Formula & Symmetry & System & Method & Remark & Result \\
\hline
monoclinic ordered Cd$_{0.8}$Zn$_{0.2}$Te (010) surface & Cm, #8 & 9.0-Å-thick slab & r²SCAN+SOC & doubtful: it includes the strain energy of another functional's geometry & specific surface energy 0.26 J/m2 \\
hexagonal HfCuZn & P$\bar{6}$m2, #187 & neutral Cu-on-Hf antisite defect, 36-atom supercell, elemental reference states & r²SCAN+SOC & doubtful: it includes the strain energy of another functional's geometry & energy of formation 1.26 eV \\
rhombohedral IrCo$_3$Ni (11$\bar{2}$0) surface & R3m, #160 & 6.4-Å-thick slab & r²SCAN & - & WF 4.52 eV \\
A15 chromium & - & - & mBEEF & - & D(E) averaged from about 0.4 eV below to about 0.4 eV above E$_F$ 0.689 states/eV per atom \\
α-diniobium carbide & Pnma, #62 & Pb replacing Nb (site 2 of 2), site fraction 1/16 & r²SCAN & - & D(E) averaged from about 0.4 eV below to about 0.4 eV above E$_F$ 0.397 states/eV per atom \\
MgZr2Pt & P4mm & (110) surface, 4.7 Å film & mBEEF & - & D(E) averaged from about 0.2 eV below to about 0.2 eV above E$_F$ 1.049 states/eV per atom \\
tetragonal Y$_3$Ru$_2$Ni & P4/mmm, #123 & neutral missing Ru atom, supercell size: 24 atoms & rev-vdW-DF2 & - & D(E) averaged from about 0.4 eV below to about 0.4 eV above E$_F$ 0.526 states/eV per atom \\
hexagonal YGaO$_3$ & P6$_3$cm, #185 & Sr replacing Y (site 1 of 2), site fraction 1/6 & HSE12 & - & calculated largest energy gap near the Fermi level 3.550 eV; net μ$_{spin}$ per cell 1 μB; maximum site-projected spin moment 0.305 μB \\
tetragonal LiLuS$_2$ (101) surface & I4$_1$/amd, #141 & 9.5-Å-thick slab & WC & doubtful: it includes the strain energy of another functional's geometry & specific surface energy 0.55 J/m2 \\
hexagonal HfZrMoN$_3$ & P6$_3$mc, #186 & Sn replacing Mo, site fraction 1/8 & r²SCAN+SOC & - & D(E) averaged from about 0.4 eV below to about 0.4 eV above E$_F$ 0.446 states/eV per atom \\
hexagonal Mg$_3$Y$_3$Au$_2$Cu (10$\bar{1}$0) surface & P$\bar{6}$2m, #189 & 13.0-Å-thick slab & r²SCAN & - & WF 3.23 eV \\
orthorhombic Bi$_2$Se$_2$Te (010) surface & Immm, #71 & 8.7-Å-thick slab & r²SCAN & - & ionization potential 5.42 eV \\
Br2 Cl4 Cs2 Ru1 & I4/mmm & - & MACE-MPA-0 (machine-learned potential) & - & c$_{44}$ 4.34 GPa; highest phonon frequency at q = 0 for the cell used in the calculation 278.1 1/cm; Voigt-Reuss-Hill Poisson ratio ν$_{VRH}$ 0.284; longitudinal sound velocity v$_l$ (polycrystalline) 2.001 km/s; polycrystalline shear wave velocity 1.098 km/s; θ$_D$ from the mean sound velocity 111.4 K \\
CaLa5S8 & I-4 & neutral Ca-on-La antisite (site 1 of 2), 28-atom cell & r²SCAN & - & average outward relaxation of the first-neighbor shell around the defect 0.002 Å; largest displacement of a host atom 0.053 Å \\
tetragonal GaAl$_4$P$_2$As$_3$ & I$\bar{4}$m2, #119 & - & LDA & - & harmonic mean of the directional hole effective masses 0.242 m_e \\
tetragonal BaLa$_2$FeS$_5$ & I4/mcm, #140 & - & HSEsol & doubtful & calculated largest energy gap near the Fermi level 1.328 eV \\